Simulation summary

compound & functional & remark & Ru-P distance in the transition state (breaking bond) [Å] & magnitude of the transition state's imaginary frequency (rigid slab) [cm-1] & net Bader charge on the adsorbate in the transition state [e] & zero-point correction to the forward barrier [eV] \\
\hline
RuH(PF$_3$)$_4$* → RuH(PF$_3$)$_3$* + PF$_3$* on Al/Ru-terminated RuAl(110) & rev-vdW-DF2 & a lower path, on which other bonds change too, may exist & 3.58 & 61 & -1.29 & -0.05 \\